First-principles data

At the r2SCAN+rVV10 level, cobalt substituting for silver (Co_Ag) (site 2 of 2) in silver orthothiophosphate (Pmn21, No. 31) (substitution level 1/12) shows a net spin moment of the cell of 2 μB and a largest spin moment on one atom of 1.811 μB.
At the r²SCAN level, magnesium on a lattice site (Mg_Au) in face-centered cubic gold (substitution level 1/27) shows a density of states within about 0.4 eV of the Fermi level of 0.304 states/eV per atom.
According to PBEsol+DMFT, a neutral O interstitial in Co5Ge (Cmmm) (36-atom cell) has a largest lasting moment of a d shell in the paramagnet of 1.036 μB and a largest instantaneous moment of a d shell of 1.699 μB.
According to r²SCAN, chlorine substituting for fluorine (Cl_F) in CuF6LiSr (P312, No. 149) (substitution level 1/18) has a net spin moment of the cell of 6 μB and a largest spin moment on one atom of 1.237 μB.